Computed values

As2 Sr1 Zn2 (space group P-3m1) was studied in DFT (r2SCAN), where its theoretical density equals 5.47 g/cm3. Within DFT (r2SCAN), Na4In2H (space group Cmmm) is found to have a theoretical density of 3.20 g/cm3, an energy above the lowest-energy combination of other phases of 45 meV atom⁻¹, an atomisation energy per atom of 1.82 eV atom⁻¹ and a DOS(E_F) of 0.34 per eV per atom. Within r²SCAN+rVV10, As5 Br2 Ga7 Se2 (space group Imm2) is found to have a theoretical density of 4.98 g/cm3 and an atomisation energy per atom of 3.39 eV atom⁻¹. H1 Mo1 O6 V1 (space group Cm) was studied in DFT (r2SCAN), where its theoretical density equals 3.54 g/cm3, its energy above the lowest-energy combination of other phases equals 37 meV atom⁻¹ and its atomisation energy per atom equals 5.32 eV atom⁻¹. Within DFT (r2SCAN), LaPdCd (space group P-62m) is found to have a theoretical density of 8.28 g/cm3, an energy above the lowest-energy combination of other phases of -2 meV atom⁻¹, an atomisation energy per atom of 3.76 eV atom⁻¹ and a DOS(E_F) of 0.70 per eV per atom. Within DFT (r2SCAN), Cd1 P1 Pt5 (space group P4/mmm) is found to have a theoretical density of 16.90 g/cm3, an energy above the lowest-energy combination of other phases of -56 meV atom⁻¹, an atomisation energy per atom of 5.11 eV atom⁻¹ and a DOS(E_F) of 0.40 per eV per atom. Within DFT (r2SCAN), Ga2 Rh3 Zr1 (space group P-3m1) is found to have a theoretical density of 10.01 g/cm3, an energy above the lowest-energy combination of other phases of 35 meV atom⁻¹ and a DOS(E_F) of 0.44 per eV per atom. Within DFT (r2SCAN), Au1 Hf1 Li1 Zn1 (space group F-43m) is found to have a theoretical density of 11.63 g/cm3, an energy above the lowest-energy combination of other phases of 31 meV atom⁻¹ and an atomisation energy per atom of 3.61 eV atom⁻¹. Within r²SCAN+rVV10, Al1 Sb2 Zr5 (space group I4/mcm) is found to have a theoretical density of 7.05 g/cm3, an energy above the lowest-energy combination of other phases of -47 meV atom⁻¹, an atomisation energy per atom of 5.68 eV atom⁻¹ and a DOS(E_F) of 0.52 per eV per atom. Cs2BaF4 (space group I4/mmm) was studied in r²SCAN+rVV10, where its theoretical density equals 4.28 g/cm3, its energy above the lowest-energy combination of other phases equals 97 meV atom⁻¹ and its atomisation energy per atom equals 4.43 eV atom⁻¹. Al2 As2 Mg1 S2 Se2 (space group P-3m1) was studied in optB86b-vdW, where its theoretical density equals 3.56 g/cm3 and its energy above the lowest-energy combination of other phases equals 27 meV atom⁻¹. Within DFT (r2SCAN), Br3 Cl3 Mg2 Na2 (space group R3) is found to have a theoretical density of 2.98 g/cm3, an energy above the lowest-energy combination of other phases of 55 meV atom⁻¹ and an atomisation energy per atom of 3.24 eV atom⁻¹. Within DFT (r2SCAN), Al1 F6 Sc1 (space group P312) is found to have a theoretical density of 3.36 g/cm3 and an atomisation energy per atom of 5.65 eV atom⁻¹. Within r²SCAN+rVV10, La2 Sn1 Zn5 (space group Cmcm) is found to have a theoretical density of 7.06 g/cm3, an energy above the lowest-energy combination of other phases of -2 meV atom⁻¹, an atomisation energy per atom of 3.07 eV atom⁻¹ and a DOS(E_F) of 0.47 per eV per atom. c-sodium tetraselenophosphate was studied in r²SCAN+rVV10, where its theoretical density equals 3.64 g/cm3, its energy above the lowest-energy combination of other phases equals -24 meV atom⁻¹ and its atomisation energy per atom equals 3.12 eV atom⁻¹. Within r²SCAN+rVV10, La3 Sb1 (space group Pm-3m) is found to have a theoretical density of 7.28 g/cm3, an atomisation energy per atom of 4.62 eV atom⁻¹ and a DOS(E_F) of 1.11 per eV per atom. Within DFT (r2SCAN), In1 Pt2 Zr1 (space group Fm-3m) is found to have a theoretical density of 13.69 g/cm3, an energy above the lowest-energy combination of other phases of 57 meV atom⁻¹, an atomisation energy per atom of 5.77 eV atom⁻¹ and a DOS(E_F) of 0.52 per eV per atom. B3 Ge2 Li2 O12 V1 (space group I-4) was studied in DFT (r2SCAN), where its theoretical density equals 3.36 g/cm3, its energy above the lowest-energy combination of other phases equals 25 meV atom⁻¹ and its atomisation energy per atom equals 5.73 eV atom⁻¹. SrCaInN (space group Cmcm) was studied in DFT (PBEsol), where its theoretical density equals 4.52 g/cm3 and its DOS(E_F) equals 0.33 per eV per atom. Within DFT (r2SCAN), YbMgS2 (space group P3m1) is found to have a theoretical density of 4.76 g/cm3 and an atomisation energy per atom of 4.32 eV atom⁻¹. Ca1 Rh2 Sn1 (space group Fm-3m) was studied in DFT (r2SCAN), where its theoretical density equals 8.67 g/cm3, its atomisation energy per atom equals 4.63 eV atom⁻¹ and its DOS(E_F) equals 0.30 per eV per atom. Within DFT (r2SCAN), LiCa3SbO6 (space group R-3c) is found to have a theoretical density of 4.16 g/cm3, an energy above the lowest-energy combination of other phases of -18 meV atom⁻¹ and an atomisation energy per atom of 5.15 eV atom⁻¹. marcasite-type osmium diphosphide was studied in DFT (r2SCAN), where its theoretical density equals 9.44 g/cm3, its energy above the lowest-energy combination of other phases equals -129 meV atom⁻¹ and its atomisation energy per atom equals 5.57 eV atom⁻¹. In experiments on OsP2 (Pnnm), the density is 9.531 g/cm³ (loellingite, 298 K). Bi3SnO7 (space group P1) (no spin) was studied in r²SCAN+rVV10, where its theoretical density equals 8.79 g/cm3 and its atomisation energy per atom equals 4.28 eV atom⁻¹. Within DFT (r2SCAN), In1 Ni2 Sn3 (space group Fmm2) is found to have a theoretical density of 8.78 g/cm3, an energy above the lowest-energy combination of other phases of 92 meV atom⁻¹, an atomisation energy per atom of 3.66 eV atom⁻¹ and a DOS(E_F) of 0.38 per eV per atom. Within r²SCAN+rVV10, S3 Sn1 Zn1 (space group R3m) is found to have a theoretical density of 4.32 g/cm3, an energy above the lowest-energy combination of other phases of 102 meV atom⁻¹ and an atomisation energy per atom of 3.48 eV atom⁻¹. Within DFT (r2SCAN), Ca5 Ge2 Tl1 (space group I4/mcm) is found to have a theoretical density of 3.92 g/cm3 and an atomisation energy per atom of 3.18 eV atom⁻¹. Within DFT (r2SCAN), Ge2 I6 K1 Rb1 (space group P1) is found to have a theoretical density of 4.06 g/cm3, an energy above the lowest-energy combination of other phases of 2 meV atom⁻¹ and an atomisation energy per atom of 2.57 eV atom⁻¹. thallium antimony sulfide (TlSbS2) (space group C2/c) was studied in DFT (r2SCAN), where its theoretical density equals 5.70 g/cm3, its energy above the lowest-energy combination of other phases equals 18 meV atom⁻¹ and its atomisation energy per atom equals 3.04 eV atom⁻¹. When TlSbS2 (weissbergite, P-1) is measured, the density is 5.79 g/cm³. Within DFT (r2SCAN), sodium tetrafluoroborate (NaBF4) (space group Pnma) is found to have a theoretical density of 2.72 g/cm3, an energy above the lowest-energy combination of other phases of 12 meV atom⁻¹ and an atomisation energy per atom of 4.96 eV atom⁻¹. Experiment gives NaBF4 (ferruccite, Cmcm) a density of 2.5 g/cm³. Within r²SCAN+rVV10, I4 Li3 Na1 (space group Pmn21) is found to have a theoretical density of 3.33 g/cm3 and an atomisation energy per atom of 2.84 eV atom⁻¹. Be(NH2)2 (space group I-42d) was studied in optB86b-vdW, where its theoretical density equals 1.38 g/cm3 and its energy above the lowest-energy combination of other phases equals 16 meV atom⁻¹.